clean ruthenium (0001) surface, reaction C2H5S* → C2H4 + SH* at a full inhibitor layer of diethyl disulfide (bound by Et2S2 → 2 C2H5S*; 2.5 per nm²), 1.57 nm² surface unit cell by RPBE//r2SCAN+rVV10 (remark: r2SCAN+rVV10 missed its lab check on layers' densities and losses; a higher saddle may lie on the way; the saddle may be that of another motion) → reaction barrier 1.44 eV
aminated monoclinic HfO2(001), with 3.8 bridging NH2 and 3.8 bridging OH per nm², reaction MoOCl4 → MoOCl3* + Cl*, 1.06 nm² cell by HSE06-D3(BJ)//r2SCAN+rVV10 (remark: r2SCAN+rVV10 missed its lab check on barriers; the saddle may be that of another motion; the slab has a lower form) → E$_{a}$ from the adsorbed state 0.10 eV, transition-state energy referenced to the reactants at infinite separation -1.44 eV
H-terminated Ge(100)-(2×1), one H per surface dimer atom, reaction Si2H6 → SiH2(SiH3)* + H*, 1.28 nm² surface unit cell by HSE06-D3(BJ)//r2SCAN+rVV10 (remark: r2SCAN+rVV10 missed its lab check on barriers) → E$_{a}$ from the adsorbed state 2.00 eV, transition-state energy referenced to the reactants at infinite separation 1.43 eV
clean copper (111) surface, reaction Al(iBu)3 → AlC8H18* + C4H8* + H* (in which further bonds part too; Al(iBu)3 = triisobutylaluminium), 1.48 nm² surface unit cell by RPBE//r2SCAN+rVV10 (remark: r2SCAN+rVV10 missed its lab check on barriers; a lower path may exist) → E$_{a}$ from the adsorbed state 0.99 eV, transition-state energy referenced to the reactants at infinite separation 2.02 eV
pristine C54-TiSi$_{2}$(001), reaction HfCp(OMe)3 → C8H13HfO3* + H* (by C-H scission; HfCp(OMe)3 = (cyclopentadienyl)trimethoxohafnium), 1.57 nm² surface unit cell by optB88-vdW//r2SCAN+rVV10 (remark: r2SCAN+rVV10 missed its lab check on barriers; other bonds change too; the slab has a lower form) → E$_{a}$ from the adsorbed state 0.95 eV, transition-state energy referenced to the reactants at infinite separation -2.45 eV
amorphous MoO3 with 4.1 OH per nm² (a model of molybdenum's native oxide), reaction O-H* + Mo(C6H6)2 → O-Mo(C6H6)(C6H6·H)*, 1.46 nm² cell by rev-vdW-DF2//r2SCAN+rVV10 (remark: r2SCAN+rVV10 missed its lab check on barriers; a higher saddle may lie on the way; a lower path may exist; a structure isn't fully relaxed; an unconfirmed saddle; one patch of a glass that a learned potential made) → E$_{a}$ from the adsorbed state 1.19 eV, transition-state energy referenced to the reactants at infinite separation -0.86 eV
GaN(0001), with OH on three in four of the top Ga atoms and H2O on the rest, reaction O-H* + RuO4 → O-RuO3(OH)*, 1.05 nm² cell by r2SCAN+rVV10 (remark: this method missed its lab check on barriers; a higher saddle may lie on the way; a lower path may exist; other bonds change too; the polar slab has an unscreened field; the slab has a lower form) → E$_{a}$ from the adsorbed state 1.02 eV, transition-state energy referenced to the reactants at infinite separation 0.56 eV
chlorine-functionalized SiO$_{2}$(101) in the α-cristobalite phase with 4.9 Cl per nm², reaction MoCl5 → MoCl4* + Cl* (opening one of the surface's Si-O bonds), 1.63 nm² surface unit cell by optB88-vdW//r2SCAN+rVV10 (remark: r2SCAN+rVV10 missed its lab check on barriers; a lower path may exist) → E$_{a}$ from the adsorbed state 3.21 eV, transition-state energy referenced to the reactants at infinite separation 2.67 eV
Si(100)-(2×1), with one Cl on each dimer atom, reaction Hf(MeCp)2Me(OMe) → HfC13H17O(Cl)* + CH3* (in which the surface's Si-Cl bond parts, with what it took from the surface in brackets; Hf(MeCp)2Me(OMe) = methoxo(methyl)bis(methylcyclopentadienyl)hafnium), 1.18 nm² cell by optB88-vdW//r2SCAN+rVV10 (remark: r2SCAN+rVV10 missed its lab check on barriers) → E$_{a}$ from the adsorbed state 1.69 eV, transition-state energy referenced to the reactants at infinite separation 0.85 eV
TiN(111) with 1 ML of O in the next N positions and H on 1/3 of the O, holding the O-MoOCl$_{3}$* left by O-H* + MoOCl$_{4}$ → O-MoOCl$_{3}$* + HCl, reaction MoOCl3* + H2 → MoHCl3(OH)*, 0.93 nm² surface unit cell by r2SCAN+rVV10 (remark: not checked against measurements; other bonds change too; the precursor's own reaction is doubtful) → E$_{a}$ from the adsorbed state 1.24 eV, transition-state energy referenced to the reactants at infinite separation 1.16 eV, E(adsorbed products) − E(separated reactants), with the surface annealed -0.14 eV
clean molybdenum (110) surface, reaction MoO2Cl2 → MoO2Cl* + Cl* at a full inhibitor layer of pyridine (bound by pyridine → C5H4N* + ½ H2; 4.6 per nm²), 1.54 nm² surface unit cell by optB88-vdW//r2SCAN+rVV10 (remark: not checked against measurements; the adsorbed precursor is ionized, so this holds only at about one per cell) → E$_{a}$ from the adsorbed state 0.96 eV
clean cobalt (0001) surface, reaction CoCp2 → C10H9Co* + H* (by C-H scission; CoCp2 = bis(cyclopentadienyl)cobalt) at a full inhibitor layer of acetic acid (bound by AcOH → C2H3O2* + ½ H2; 6.8 per nm²), less one molecule per cell,, 1.47 nm² surface unit cell by r2SCAN+rVV10 (remark: not checked against measurements; its electronic state is in doubt; the inhibitors move aside, over an unknown barrier) → E$_{a}$ from the adsorbed state 1.24 eV
SiC (4H polytype, (0001) surface, one H bound to each top Si), reaction Si-H* + Hf(MeCp)2Me(OMe) → Si-OMe* + HfH(MeCp)2Me (Hf(MeCp)2Me(OMe) = methoxo(methyl)bis(methylcyclopentadienyl)hafnium), 0.98 nm² surface unit cell by optB88-vdW//r2SCAN+rVV10 (remark: r2SCAN+rVV10 missed its lab check on barriers; a lower path may exist; on the hexagonally stacked one of this polytype's two terraces) → E$_{a}$ from the adsorbed state 2.59 eV, transition-state energy referenced to the reactants at infinite separation 1.74 eV
hydrogen-passivated Si$_{0.5}$Ge$_{0.5}$(100)-(2×1) surface with a single H on every dimer atom, reaction Ge-H* + MoO2Cl2 → Ge-(MoO2Cl2·H)*, 1.22 nm² surface unit cell by HSE06-D3(BJ)//r2SCAN+rVV10 (remark: r2SCAN+rVV10 missed its lab check on barriers; one random arrangement of the alloy) → E$_{a}$ from the adsorbed state 1.00 eV, transition-state energy referenced to the reactants at infinite separation 0.34 eV
pristine cubic TaN(100), distorted, reaction Ru(acac)3 → C15H20O6Ru* + H* (by C-H scission, on the surface's metal atoms; Ru(acac)3 = tris(acetylacetonato)ruthenium), 1.54 nm² surface unit cell by rev-vdW-DF2//r2SCAN+rVV10 (remark: r2SCAN+rVV10 missed its lab check on barriers; crowded by its periodic images; its electronic state is in doubt; the adsorbed molecule has a nearly broken bond; the ideal slab's distortion is peculiar to this cell) → E$_{a}$ from the adsorbed state 0.76 eV
a-Al$_{2}$O$_{3}$ with a surface OH coverage of 7.2 per nm², reaction C5H7O2* + H2O → Hacac + OH* at a full inhibitor layer of acetylacetone (enol) (bound by Hacac + OH* → C5H7O2* + H2O; 3.6 per nm²), 1.11 nm² surface unit cell by ωB97M-V//r2SCAN+rVV10 (remark: r2SCAN+rVV10 missed its lab check on layers' densities and losses; one patch of a glass that a learned potential made; the slab has a lower form; the top comes before the co-reactant splits) → E$_{a}$ from the adsorbed state 1.28 eV, transition-state energy referenced to the reactants at infinite separation 0.46 eV